The reaction N-H* + Ru(C6H6)(chd) → N-Ru(C6H6)(chd·H)* (Ru(C6H6)(chd) = (benzene)(1,3-cyclohexadiene)ruthenium) at a full inhibitor layer of acetic acid (bound by AcOH + NH2* → C2H3O2* + NH3; 4.3 per nm²) on amorphous Si3N4 with 4.3 NH2 and 4.3 NH per nm² (1.16 nm² cell) was studied in r2SCAN+rVV10 (remark: a spectator ligand has slipped on or left its metal; one patch of a glass that a learned potential made; the slab has a lower form), where its Bader net atomic charge of the reacting N at the saddle point equals -1.96 e, its Bader net atomic charge of the reacting H at the saddle point equals 0.12 e, its Bader net atomic charge of the reacting Ru at the saddle point equals 0.67 e and its Bader net atomic charge of the reacting C at the saddle point equals -0.11 e.